When monoclinic ZrSeS (space group No. 8) is calculated with optB88-vdW (remark: doubtful: it includes the strain energy of another functional's geometry), the energy of mixing from ZrS2 and ZrSe2 in the P63mc structure is 3.944 meV/atom.